Computed values

Task: estimate the TASK on r²SCAN geometries result for heavily Y-doped ZnO (P6₃mc) at a doping level of 5.9×10²⁰ cm⁻³ (1.39% of Zn replaced) (periodic array of neutral dopants, at the undoped r2SCAN lattice, no spin-orbit coupling) (remark: the same calculation in HSE06 missed its lab check).
Answer: optical band gap widening of the undoped host with the same number of electrons in the rigid-band model 0.882 eV, electron effective mass from the plasma frequency (undoped host, rigid bands, same n) 0.398 m0 and unscreened Drude plasma frequency of the pure host with equivalent rigid-band electron doping 1.43 eV

Q: What does TASK on r²SCAN geometries give for Pmc2₁ MgZnO2 with an In-for-Zn substitution level of 3.12% (6.6×10²⁰ cm⁻³) (ordered alloy, periodic array of neutral dopants, at the undoped r2SCAN lattice, no spin-orbit coupling) (remark: the same calculation in HSE06 missed its lab check)?
A: The optical band gap widening of the undoped host with the same number of electrons in the rigid-band model is 0.695 eV, the electron effective mass from the plasma frequency (undoped host, rigid bands, same n) is 0.459 m0 and the unscreened Drude plasma frequency of the pure host with equivalent rigid-band electron doping is 1.41 eV.